DFT results

crystal & space group & theory & calculated optimally tuned hybrid-functional separation between the lowest direct gap and the fundamental gap [eV] \\
\hline
OsP₄Si₂ & Cc & an optimally tuned hybrid (PBE-based, with a spin-orbit correction) & 0.00 \\
CaO₄Ta₂ & Pmm2 & an optimally tuned hybrid (PBE-based, with a spin-orbit correction) & 0.43 \\
chalcopyrite GeN₂Zn & - & an optimally tuned hybrid (PBE-based, with a spin-orbit correction) & 0.00 \\
BrH₂Sc & Pca2₁ & an optimally tuned hybrid (PBE-based, with a spin-orbit correction) & 0.12 \\